DFT results

Q: What does DFT (r2SCAN) give for a neutral Pd vacancy in Ca2Pd2Cu4P5 (I4/mmm) (26-atom cell, from the pure elements)?
A: The defect formation energy is 0.77 eV.

Q: What does DFT (PBEsol) give for a neutral Al vacancy (site 2 of 4) in Ti2TaAl9 (Fmmm) (36-atom cell, from the pure elements)?
A: The defect formation energy is 2.76 eV.

Q: What does DFT (r2SCAN) give for Hf2CoSn (P21/m)?
A: The DOS near EF (about ±0.4 eV) is 0.693 states/eV per atom.

Q: What does DFT (r2SCAN) give for Sr2CoVO6 (Fm-3m)?
A: The longitudinal wave speed cL in a polycrystal is 7.716 km s⁻¹, the vt (polycrystal) is 4.425 km s⁻¹ and the elastic Debye temperature θD is 659.9 K.

Task: estimate the HISS result for Nb2Ru3In (P4/mmm).
Answer: calculated bandgap 0.00 eV

Q: What does HSE12s give for TaNb2Mo3 (Amm2)?
A: The calculated bandgap is 0.00 eV.

Task: estimate the DFT (PBEsol) result for PdCu3Ga3 (P63/m).
Answer: ΔHf -0.26 eV per atom

Q: What does DFT (r2SCAN) give for the Mg3AuAg2 (101) surface (P4/mmm) (thickness t = 9.3 Å)?
A: The average nearest-neighbor distance is 2.780 angstrom, the height difference between the highest and lowest nuclei in the film is 8.085 angstrom and the smallest interatomic separation is 2.701 angstrom.

Q: What does DFT (PBEsol) give for Ru2BC3 (Fmm2)?
A: The bulk elastic modulus is 289 GPa.

Q: What does hybrid DFT (HSE06) give for a neutral strontium vacancy in BaSrNCl (R3m) (28 atoms per supercell)?
A: The average displacement of first-nearest-neighbor atoms away from the defect site is 0.326 angstrom and the largest displacement magnitude among host-lattice atoms is 0.327 angstrom.

Q: What does DFT (r2SCAN) give for a neutral iron vacancy (site 4 of 4) in Fe15Pd (Pm-3m) (32-atom host supercell, Fe-rich regime)?
A: The defect formation energy is 2.00 eV.

Task: estimate the optPBE-vdW result for BaPdNiGa (R3m).
Answer: DOS near EF (about ±0.4 eV) 0.550 states/eV per atom